Computed values

compound	system	method	remark	d(H–Cl) of the reacting pair at the TS [Å]	d(Mo–O) of the reacting pair at the TS [Å]	d(O–H) of the reacting pair at the TS [Å]	d(Mo–Cl) of the reacting pair at the TS [Å]
amorphous Al₂O₃ with 7.2 OH/nm²	reaction O-H* + MoCl5 → O-MoCl4* + HCl at a full inhibitor layer of acetic acid (bound by AcOH + OH* → C2H3O2* + H2O; 5.4 per nm²), less one molecule per cell,, surface cell area 1.11 nm²	r²SCAN+rVV10	a surface atom is drawn up, over an unknown barrier; one patch of a glass that a learned potential made; the reference layer relaxed to a lower form; the slab has a lower form	1.48	1.84	1.30	2.79